Computed values

Compound  System  Functional  Principal ¹H hyperfine value (smallest in size) [MHz]  Principal ¹H hyperfine value (middle in size) [MHz]  Principal ¹H hyperfine value (largest in size) [MHz]
theta-aluminum oxide  H-vacancy pair (H_i–v_Al), charge 0, spin 1, on the Al site with 4 O at a mean 1.77 Å, about C1 symmetry, nucleus: H with 1 O at 0.97 Å, part of the defect, 6.21 Å from the atom with the most spin  DFT-HSE06  -1.46  -2.08  3.36